At the vdW-DF-C09 level, L12 TiIr$_{3}$ (311) in Pm-3m, cubic (t$_{film}$ = 4.6 Å) (remark: doubtful: it includes the strain energy of another functional's geometry) shows a surface energy σ of 3.82 J/m².